Simulation summary

amorphous mixed oxide of indium, gallium and zinc in the atomic proportions 2:1:1, O atom (bonded to 1 In and 2 Ga at 1.89 to 2.05 Å), no defects, quench #4 by r2SCAN with semicore states (remark: such values missed their lab check; a learned potential made the glass) → electric quadrupole coupling constant C_Q of the O-17 nucleus 3.88 MHz
reaction CHC(CF$_3$)O* + O* → CC(CF$_3$)O* + OH* on the Rh(211) surface by harmonic transition-state theory on r2SCAN+rVV10//rev-vdW-DF2 (remark: the same calculation in rev-vdW-DF2 missed its lab check on barriers; the slab's lower magnetic state isn't used) → log10 of the forward rate constant in s⁻¹ at 200 °C, per site at unit coverages 5.8, log10 of the forward rate constant in s⁻¹ at 300 °C, per site at unit coverages 7.0, log10 of the forward rate constant in s⁻¹ at 400 °C, per site at unit coverages 7.9, log10 of the backward rate constant in site⁻¹ s⁻¹ at 300 °C and unit coverages -1.0
amorphous In-Ga-Zn oxide (In:Ga:Zn = 2:1:2), O atom (bonded to 3 In and 1 Ga at 2.05 to 2.16 Å), defect-free, quenched sample 4 by r2SCAN with semicore states (remark: such values missed their lab check; a learned potential made the glass) → electric quadrupole coupling constant C_Q of the O-17 nucleus -2.62 MHz
gas-phase ligand-exchange reaction Si(OCH$_3$)$_4$ + AlH$_3$ → SiH(OCH$_3$)$_3$ + AlH$_2$(CH$_3$O) by ωB97X-D3(BJ) → length of the first reactant's silicon–oxygen bond undergoing reaction 1.63 Å, Mayer bond order of the first reactant's reacting silicon–oxygen bond 1.21, first reactant's Hirshfeld charge on silicon 0.55 e, separation between the Al and H atoms of the second reactant's reacting bond 1.59 Å, Mayer bond index for the Al-H bond that reacts in the second reactant 0.95, Hirshfeld charge of the aluminum atom in the second reactant 0.49 e
atomic N adsorbed on 4H-SiC(0001), with one OH on each top Si atom, at an adsorbate coverage of 1.02 per square nanometre by HSE06-D3//r2SCAN+rVV10 (remark: not checked against measurements; an idealized termination; at best metastable, as a reacted form is lower in r2SCAN+rVV10) → adsorption energy, defined as E(adsorbate/surface) − E(surface) − E(free adsorbate) -0.06 eV, adsorption energy relative to ½ N$_2$ 4.84 eV
hydroxylated monoclinic ZrO2(-111), with 4.5 bridging OH per nm², reaction O-Zr(C5H5)(NMe2)2* + O3 → O-Zr(NMe2)2(C5H5O3)* (oxidant's insertion; following O-H* + ZrCp(NMe2)3 → O-Zr(C5H5)(NMe2)2* + HNMe2; the grafted Zr is bonded to two O of the surface), 1.33 nm² cell by HSE06-D3(BJ)//r2SCAN+rVV10 (remark: not checked against measurements; a higher saddle may lie on the way; one determinant describes ozone poorly) → transition-state energy relative to the separated reactants 0.33 eV, reverse barrier height E$_b$,rev 1.52 eV
InGaZnO$_4$ in a low-density amorphous state at 4.75 g/cm³, Ga atom (with a share of the trapped electrons; neighbours O at 1.89, 1.90 and 1.91 Å; nearest metal Zn at 2.49 Å; 3.44 Å from the defect) at interstitial H (charge -1; as a hydroxyl; nearest metals In at 2.5 Å, Zn at 2.6 Å, In at 2.8 Å, Zn at 2.8 Å and Zn at 2.8 Å) by LAK ΔSCF on r2SCAN geometries (remark: not checked against measurements; a learned potential made the glass; metals trap two of the electrons, and in HSE06 such forms are almost never as stable as charge +1; includes a lasting rearrangement of the glass; without the cell's charged background, about 0.2 eV higher per unit of positive charge) → E$_B$(Ga 2p) − ⟨E$_B$(Ga 2p, defect-free film)⟩ -1.07 eV
first intermediate in the aqueous cleavage of the Si-N bond of Si(OSiH3)2(NH2)-NHSiH3 (a cluster model of silicon oxynitride) by OH⁻, 3 further explicit waters, etchant at 1 mol/L, associative path; at this point: adduct by B3LYP-D4/C-PCM → interatomic distance r(Si-N) for the bond to the departing group 1.743 Å
atomic silicon adsorbed as a layer on Co/Si-terminated CoSi(100), periodic surface cell of 1.17 square nanometres by optB88-vdW//rev-vdW-DF2 (remark: not checked against measurements; at best metastable in rev-vdW-DF2) → E$_{form}$ per adsorbate (mean, 16.2 nm⁻², reference states SiH$_4$(g), H$_2$(g)) -0.13 eV
reaction CH$_3$C(CH$_2$)NC* + O* → CH$_3$C(CH)NC* + OH* on the Ni(111) surface by RPBE//rev-vdW-DF2 (remark: not checked against measurements) → reaction energy E$_{rxn}$, non-interacting separate adsorbates -0.05 eV
two-atom system of uncharged P and Os in free space, lowest electronic state found, relative to the separated-atom limit by scalar-relativistic CCSD(T) (remark: not checked against measurements) → pair interaction energy at an interatomic distance of 0.25 Å 10557.0 eV, pair interaction energy at an interatomic distance of 0.6 Å 880.5 eV, pair interaction energy at an interatomic distance of 0.7 Å 520.0 eV, pair interaction energy at an interatomic distance of 0.8 Å 318.4 eV
bare Mo(110) surface relative to amorphous HfO$_2$ with 6.7 OH nm⁻², initial uptake of MoCl5 after the inhibitor 3-hexyne (100 Pa; a full layer wherever it stays), p$_{precursor}$ = 10 Pa by transition-state theory on optB88-vdW//r2SCAN+rVV10 (no better than guessing on published processes) (remark: r2SCAN+rVV10 missed its lab check on sticking probabilities; first steps on ideal surfaces, not a film's selectivity; one patch of a glass that a learned potential made; the limits are for a further step that takes 1 s or no time; this approach missed its lab check on selectivity; uptake on HfO2 may be too high; uptake on Mo(110) is rough) → log10 uptake-rate ratio, Mo(110) over HfO$_2$, at 400 °C (lower bound) -4.6, log10 uptake-rate ratio, Mo(110) over HfO$_2$, at 550 °C (lower bound) -7.0, upper limit of the common logarithm of the uptake rate on Mo(110) divided by that on HfO$_2$, 400 °C -0.1, upper limit of the common logarithm of the uptake rate on Mo(110) divided by that on HfO$_2$, 550 °C -0.4
gas-phase reaction Zn(OiPr)2 + H2S → Zn(OiPr)(SH) + iPrOH by transition-state theory on CCSD(T)//PBE0-D3(BJ) (remark: not checked against measurements; the reactants first form a complex; the barrier from the reactants' complex may be much higher) → lg(k′/s⁻¹) at 200 °C and 100 Pa coreactant partial pressure, pseudo-first-order 3.4, lg(k′/s⁻¹) at 300 °C and 100 Pa coreactant partial pressure, pseudo-first-order 3.2, lg(k′/s⁻¹) at 400 °C and 100 Pa coreactant partial pressure, pseudo-first-order 3.0
GaCl3 adsorbed on bare Si(100), with buckled dimers (p(2×2)), coverage 0.85 per nm², intact by rev-vdW-DF2//r2SCAN+rVV10 (remark: the same calculation in r2SCAN+rVV10 missed its lab check; partly dissociated, with a bond stretched by over 18%; counts from the monomer, though the vapour can be largely dimers; at best metastable, as a reacted form is lower in r2SCAN+rVV10) → adsorption energy, defined as E(adsorbate/surface) − E(surface) − E(free adsorbate) -2.52 eV
gas-phase silylation reaction AlH(CH$_3$)$_2$ + SiH$_2$Cl$_2$ → AlH(SiHCl$_2$)(CH$_3$) + CH$_4$ by ωB97X-D3(BJ) → ΔS$_{rxn}$ at 298 K and 1 bar -5.9 J/(mol K), zero-point energy correction to the reaction enthalpy 5.0 kJ/mol
isolated slab with 6 metal-atom layers built from bulk P21/c Hf$_{0.5}$Zr$_{0.5}$O$_2$ in the (100) orientation, Hf and Zr ordered on alternating planes, unpassivated by r2SCAN+rVV10 (remark: not checked against measurements) → surface stress f along the 5.21 Å cell axis (f > 0 for tension) 0.75 N/m, transverse surface stress (90° to the 5.21 Å cell axis, tensile > 0) -0.53 N/m, absolute in-plane shear surface stress parallel to the 5.21 Å cell edge 0.00 N/m
two-atom system of uncharged Ga and Ba in free space, lowest electronic state found, relative to the separated-atom limit by scalar-relativistic r2SCAN (remark: not checked against measurements) → pair interaction energy at an interatomic distance of 2.2 Å 1.288 eV, pair interaction energy at an interatomic distance of 2.4 Å -0.211 eV, pair interaction energy at an interatomic distance of 2.6 Å -1.003 eV
cubic BAs by HSE06 (partly with r2SCAN force constants) → maximum phonon frequency 22.6 THz, orientation-averaged slow shear wave velocity 4.84 km/s, orientation-averaged fast shear wave velocity 5.32 km/s, angle-averaged longitudinal acoustic (LA) velocity 8.03 km/s
one In dopant at a first-layer Pd lattice site of the Pd(100) slab by RPBE on rescaled rev-vdW-DF2 geometries (remark: the same calculation in rev-vdW-DF2 missed its lab check on pure metals) → energy change on replacing one palladium atom with indium drawn from gaseous InH$_3$ less 3/2 H$_2$, the removed atom going to solid palladium -3.69 eV, solute segregation energy (zero at the corresponding site 3.9 Å deep, negative where this site is more stable) -0.12 eV
bare Ru(0001), reaction Hf(OtBu)4 → C16H35HfO4* + H* (by C-H scission; Hf(OtBu)4 = tetrakis(tert-butoxo)hafnium) at a full inhibitor layer of butanethiol (bound by BuSH → C4H9S* + ½ H2; 5.7 per nm²), less one molecule per cell,, 1.57 nm² cell by r2SCAN+rVV10 (remark: not checked against measurements) → transition-state energy relative to the separated reactants 1.23 eV, ΔE‡ (from the adsorbed state) 2.06 eV, increase in TS energy caused by the inhibitor, relative to the uninhibited surface, each at its best site 3.55 eV, ΔE$_r$ for forming the adsorbed products from the non-interacting reactants 0.83 eV
reaction Al(CH3)3* → Al(CH3)2* + CH3* on Al/Ni-terminated NiAl(110) precovered with 4.3 CO per nm², periodic surface cell of 0.94 square nanometres by harmonic transition-state theory on optB88-vdW//rev-vdW-DF2 (remark: the same calculation in rev-vdW-DF2 missed its lab check on clean surfaces' barriers; may be too fast, as any rise to the separated fragments isn't counted) → log10 k$_f$(200 °C) in s⁻¹ 10.4, log10 k$_f$(300 °C) in s⁻¹ 10.8, log10 k$_f$(400 °C) in s⁻¹ 11.1, log10 of the reactive sticking coefficient at 300 °C, neglecting site blocking by the layer 0.0
conversion of an adsorbed C5 ring to adsorbed CCCCC on Ir(211), ring-C5: a ring of bare carbon atoms by rev-vdW-DF2 → r‡(C–C), breaking bond 1.92 Å, magnitude of the imaginary vibrational wavenumber at the saddle point, slab kept rigid 653 cm⁻¹, q$_{Bader}$(ads) at the TS -1.08 e, E$_{ZPE}$(TS) − E$_{ZPE}$(IS) -0.07 eV
SiF2N(CH3)2 adsorbed on Co/Si-terminated CoSi2(110) by rev-vdW-DF2 → shortest adsorbate-to-substrate N–Si bond distance 2.04 Å, shortest adsorbate-to-substrate Si–Co bond distance 2.18 Å, minimum Si-Si bond length between adsorbate and surface 2.76 Å, C–N bond length in the adsorbate 1.49 Å, N–Si bond length in the adsorbate 1.90 Å, Si–F bond length in the adsorbate 1.62 Å
erbium-doped HfO$_2$ in the polar Pca2_1 phase, Er on 12.5% of cation sites with compensating V_O on 3.12% of O sites, zero stress, single Hf$_{28}$Er$_4$O$_{62}$ SQS, single domain, axis 1 ∥ long axis, axis 3 ∥ P (fluorite reference) by LDA (remark: not checked against measurements) → elastic stiffness coefficient c11 (Voigt notation) 364 GPa, elastic stiffness coefficient c22 (Voigt notation) 397 GPa, elastic stiffness coefficient c33 (Voigt notation) 399 GPa, elastic stiffness coefficient c23 (Voigt notation) 142 GPa, elastic stiffness coefficient c13 (Voigt notation) 132 GPa, elastic stiffness coefficient c12 (Voigt notation) 161 GPa